Simulation summary

compound	space group	case	functional	result	expt.
Ba2LaCu3O7	Pmmm	-1% biaxial strain in the (001) plane	PET-MAD-S 1.6 (machine-learned potential)	mean atomic volume 14 Å³/atom	-
PbSnS3	Pnma	-	DFT-PBE	computed bandgap energy 1.1 eV	band gap = 1.05 eV (orthorhombic)